Computed values

At the DFT-r2SCAN level, Ba$_3$LuB$_9$O$_{18}$ in P6$_3$/m, No. 176 shows a mean electron mass of 0.54 electron masses.
According to r2SCAN+rVV10, Cs$_2$RbTlBi$_2$ in Ibam, No. 72 has a mean electron mass of 0.13 electron masses.